Calculated properties

## orthorhombic Cu2GeSe3
LAK results
density of states within about 0.2 eV of the Fermi level: 0.105 states/eV per atom

## PdNi3GeSi3 (space group Pm, #6), biaxially strained by -2.25% in the (100) plane, cell otherwise fixed
PW91 results
density of states within about 0.2 eV of the Fermi level: 0.256 states/eV per atom

## LaRh5 (space group P6/mmm)
DFT-PBEsol results
density of states within about 0.2 eV of the Fermi level: 1.224 states/eV per atom

## RuBi2 (space group Pnnm), on the lattice of RuSb2
LDA (VWN) results
density of states within about 0.2 eV of the Fermi level: 0.180 states/eV per atom

## TaWCN (space group Cm, #8)
DFT (LDA) results
density of states within about 0.2 eV of the Fermi level: 0.103 states/eV per atom

## nickel mercury silicide NiHgSi4 (space group P4/mmm, #123), under 6 GPa
revTPSS results
density of states within about 0.2 eV of the Fermi level: 0.423 states/eV per atom

## vanadium chromium hydride VCrH (space group Cm, #8), biaxially strained by +4.5% in the (001) plane, cell otherwise fixed
WC results
density of states within about 0.2 eV of the Fermi level: 0.666 states/eV per atom
mean Fermi velocity: 2.692 10⁵ m/s

## zinc telluride ZnTe (space group P63/mmc, #194), constrained to the MnTe lattice
DFT-PBEsol results
density of states within about 0.2 eV of the Fermi level: 0.282 states/eV per atom
mean Fermi velocity: 5.139 10⁵ m/s